DFT results

Task: estimate the DD-r2SCAN result for copper in an interstitial position in monoclinic HfO2 (net spin 0 μB at charge +1 and 1 μB at charge 0) (remark: one charge is never the lowest (negative U); such values missed their lab check).
Answer: E_abs for electron photoemission to the conduction band from q = 0 (vertical) 2.38 eV